Compound & Symmetry & System & Functional & Remark & Result & experiment \\
\hline
UPdSn & P6$_{3}$/mmc & - & r2SCAN & - & density of states within about 0.2 eV of the Fermi level 0.684 states/eV per atom; spin polarisation near the Fermi level 40.39 %; largest spin moment on one atom 2.500 μB & UPdSn (GaGeLi type, P63mc): ordered moment = 2 μB (for U, approximate value) \\
Ca$_{2}$Pd$_{6}$Sn(0001) slab & P$\bar{3}$m1 & 6.0 Å thick & HSE06 & - & density of states within about 0.2 eV of the Fermi level 0.208 states/eV per atom & - \\
ScIrCoGa(110) slab & F$\bar{4}$3m & 6.4 Å thick & LDA & - & density of states within about 0.2 eV of the Fermi level 0.622 states/eV per atom & - \\
AuSn$_{5}$Sb$_{4}$(100) slab & I4/mmm & 6.4 Å thick & SG4 & doubtful & density of states within about 0.2 eV of the Fermi level 0.483 states/eV per atom & - \\
CaBi2F8 & - & (100) film, about 8 Å thick (on the ordered crystal's own axes), with Br for the outermost F & BEEF-vdW & - & density of states within about 0.2 eV of the Fermi level 0.285 states/eV per atom & - \\
TaAlSi(0001) slab & P3$_{2}$12 & 11.2 Å thick & PBEsol & - & density of states within about 0.2 eV of the Fermi level 0.510 states/eV per atom & - \\
ThFe$_{2}$Ge$_{2}$(101) slab & I4/mmm & 3.8 Å thick & HSE03 & - & density of states within about 0.2 eV of the Fermi level 0.406 states/eV per atom; spin polarisation near the Fermi level 24.63 %; largest spin moment on one atom 2.804 μB & - \\
Mg4PdBi & C2/c & (001) surface, 7.9 Å film & TM & - & density of states within about 0.2 eV of the Fermi level 0.401 states/eV per atom & - \\
Hf3RuPd2 & P4/mmm & (110) surface, 9.0 Å film & r2SCAN & - & density of states within about 0.2 eV of the Fermi level 0.669 states/eV per atom & - \\
Sc$_{3}$RhAu$_{2}$ & P4/mmm & - & vdW-DF3-opt2 & doubtful & density of states within about 0.2 eV of the Fermi level 0.792 states/eV per atom & - \\
AgIn4 & I4/m & (001) surface, 4.9 Å film & N12 & doubtful & density of states within about 0.2 eV of the Fermi level 0.676 states/eV per atom & - \\
Co2PtSi2 & - & (100) film, about 13 Å thick (on the ordered crystal's own axes), with Ir for the outermost Co & rev-vdW-DF2 & - & density of states within about 0.2 eV of the Fermi level 0.644 states/eV per atom & - \\